{"formula": "Au12CuIn3", "sg": "Amm2", "case": "neutral Au vacancy (site 1 of 7), 32-atom cell", "xc": "r²SCAN+D3(BJ)-ATM", "density of states within about 0.4 eV of the Fermi energy [states/eV per atom]": 0.304}
{"formula": "Ti6PdBi", "sg": "Pm-3, no. 200", "case": "neutral Bi vacancy (V_Bi), periodic cell with 32 atoms", "xc": "MS-PBEl", "density of states within about 0.4 eV of the Fermi energy [states/eV per atom]": 1.195}
{"formula": "CaCo4Sn6", "sg": "I-42m, no. 121", "xc": "HSE", "density of states within about 0.4 eV of the Fermi energy [states/eV per atom]": 0.294}
{"formula": "Ta2NbSi3C6", "sg": "P3m1", "case": "neutral Nb-on-Si antisite (site 1 of 3), 36-atom cell", "xc": "HSE", "density of states within about 0.4 eV of the Fermi energy [states/eV per atom]": 0.119}